- HfSiO4 (I41/amd), F on O's site next to Y on Hf's site, charge +1, spin 1/2, about Cs symmetry, nucleus: O with 1 Si at 1.69 Å, 1 Hf at 2.27 Å and 1 Y at 2.45 Å, with the most spin: HSE06 p-projected spin magnetization within the atom's PAW sphere 0.576 electrons
- A-type lanthana, Zn-on-La substitution (ZnLa), charge 0, spin 1/2, about Cs symmetry, nucleus: O with 1 Zn at 2.01 Å and 3 La at 2.43 to 2.53 Å, 3.11 Å from the atom with the most spin, mean of 2 alike: HSE06 (remark: a lower, rearranged state exists) p-projected spin magnetization within the atom's PAW sphere 0.025 electrons
- gallium nitride, pair made of an As-on-N substitution and a P-on-N substitution (AsN–PN), charge +1, spin 1/2, about C1 symmetry, nucleus: N with 4 Ga at 1.92 to 1.97 Å, 3.32 Å from the atom with the most spin: HSE06 p-projected spin magnetization within the atom's PAW sphere 0.044 electrons
- wurtzite AlN (P63mc), Ca on Al's site next to a vacancy of N, charge -1, spin 1/2, about C1 symmetry, nucleus: N with 4 Al at 1.86 to 1.91 Å, 4.91 Å from the atom with the most spin: HSE06 p-projected spin magnetization within the atom's PAW sphere 0.028 electrons